Calculated properties

- monoclinic K2Na2Bi2Si2O13C2 (C2): r2SCAN+rVV10 heat of formation -2.11 eV/atom
- Ti2Sn2F15 (P1): r2SCAN+U+rVV10 shear modulus 13 GPa, tensile modulus 30 GPa
- Mg2TeS (Pnma): HSE calculated min. direct gap 2.61 eV
- Ti2BiO (I4/mmm): r²SCAN mass per unit volume 6.57 g/cm3, ΔE vs. competing phases 229 meV atom⁻¹, E_coh 4.92 eV/atom, DOS at EF 0.57 per eV per atom
- hexagonal Y3O2 (P6_3/mmc): r²SCAN ΔE vs. competing phases 79 meV atom⁻¹, DOS at EF 0.27 per eV per atom
- orthorhombic AcLu2S4(001) slab (Cmcm): r²SCAN surface energy γ 0.79 J m-2
- triclinic VTa3Sb12O32 (P1): r²SCAN calculated electronic band gap 1.84 eV
- triclinic Ta4TiAlInLa4O20 (P-1): r²SCAN net magnetization 0.00 Bohr magnetons per atom